Simulation summary

Compound & Space group & Case & Method & Remark & Debye temperature from elastic constants [K] \\
\hline
AgAl$_{4}$Au$_{3}$O$_{8}$ & R$\bar{3}$m & - & HSE06 hybrid DFT & - & 445.5 \\
MgRh$_{2}$V & Fm$\bar{3}$m & - & r2SCAN meta-GGA & - & 280.0 \\
K$_{2}$N$_{4}$TiW & I$\bar{4}$ & - & GGA-PBEsol & - & 322.5 \\
CoHf$_{2}$Sn$_{2}$Zr$_{4}$ & Amm2 & - & r2SCAN meta-GGA & - & 316.6 \\
BiGaNb$_{2}$Rh$_{2}$ & I$\bar{4}$2d & - & GGA-PBEsol & - & 314.9 \\
Ba3In2O5Se & P4/mmm & - & GGA-PBEsol & - & 292.1 \\
Co$_{2}$FeGa & Fm$\bar{3}$m & - & GGA-PBEsol & - & 484.2 \\
LiHg2TlS4 & I-42m & - & r2SCAN meta-GGA & - & 174.5 \\
CrOsTa$_{2}$ & P4/mmm & - & HISS & - & 403.6 \\
GeO$_{6}$ScTa & P4$_{2}$nm & - & r2SCAN meta-GGA & - & 620.4 \\
Pb4CdS2Se3 & R-3m & - & HSE06 hybrid DFT & - & 193.9 \\
Co$_{2}$Mn$_{3}$ & C2/c & - & GGA-PBEsol & - & 649.0 \\
ordered Sc$_{0.25}$In$_{0.25}$Al$_{0.5}$N & P3m1 & - & GGA-PBEsol & - & 568.9 \\
Ga$_{2}$TiZn & P4/mmm & - & HSE03 & - & 432.9 \\
Ba$_{2}$BrInO$_{3}$ & P4/nmm & - & GGA-PBEsol & - & 279.3 \\
Co$_{2}$Mn$_{2}$Ni$_{3}$Pt & C2/m & - & PET-OMat-S (machine-learned potential) & not the ground state & 406.3 \\
Ba$_{2}$LaNbO$_{6}$ & C2/m & - & r2SCAN meta-GGA & - & 353.5 \\
AuPbSeF & P4/nmm & - & GGA-PBEsol & - & 189.3 \\
C14H18Br2At2N2 & P-1 & - & GGA-PBEsol & - & 130.9 \\
BeMgMn$_{2}$Te$_{4}$ & Cm & - & GGA-PBEsol & - & 183.1 \\
AgBaNaS$_{4}$Sn & I$\bar{4}$ & - & GGA-PBEsol & - & 210.4 \\
LiNaPb$_{2}$S$_{3}$ & Cm & - & GGA-PBEsol & - & 193.8 \\
ClInSc$_{2}$Se$_{4}$ & C2/m & - & GGA-PBEsol & - & 296.8 \\
Mg$_{3}$Te$_{7}$Zn$_{4}$ & Cm & at the lattice parameters of Cd$_{3}$Zn$_{4}$Te$_{7}$ & GGA-PBEsol & - & 202.3 \\